PuOs₂Si₂ in I4/mmm by r2SCAN => density 13.3 g/cm³
Au₅In₂Ga₂ in C2/m by r2SCAN (remark: elastically unstable) => density 11.7 g/cm³